DFT results

## In3GaPSb3 (space group Cm), (010) surface, 8.8 Å film
GGA-PBEsol results
surface energy: 0.47 J/m²

## AsBGa$_{2}$In$_{3}$Sb$_{5}$ (space group #25)
BEEF-vdW results
remark: doubtful: it includes the strain energy of another functional's geometry
formation energy: 0.05 eV per atom

## OPdTi$_{2}$Zr (space group #140), N$_{O}$ center, 1 in 6
MACE-MPA-0 (machine-learned potential) results
substitution energy: 1.71 eV

## IrTa (space group #141)
mBEEF results
density of states within about 0.2 eV of the Fermi level: 0.532 states/eV per atom
mean Fermi velocity: 4.987 10⁵ m/s